Within transition-state theory on rev-vdW-DF2//r2SCAN+rVV10, the reaction O-H* + GaEt3 → O-GaEt2* + C2H6 (first ligand exchange) on hydroxylated β-Ga2O3(010) with 5.8 terminal and 5.8 bridging OH/nm² (A = 1.37 nm² per surface cell) (remark: r2SCAN+rVV10 missed its lab check on barriers; a lower path may exist) is found to have a log10 of the surface reaction rate constant in s⁻¹, starting from the adsorbed state, at 100 °C of 4.0, a log10 of the surface reaction rate constant in s⁻¹, starting from the adsorbed state, at 200 °C of 5.8, a log10 of the surface reaction rate constant in s⁻¹, starting from the adsorbed state, at 300 °C of 6.9 and a log10 of the surface reaction rate constant in s⁻¹, starting from the adsorbed state, at 400 °C of 7.7. Within ωB97M-V//r2SCAN+rVV10, O2 adsorbed on the hydroxylated (-111) surface of monoclinic HfO2 carrying 2.3 terminal OH, 2.3 bridging OH and 2.3 H2O per nm² (not dissociated, surface concentration 0.76E14 cm-2) (remark: not checked against measurements) is found to have an adsorption energy (negative if bound) of -0.21 eV.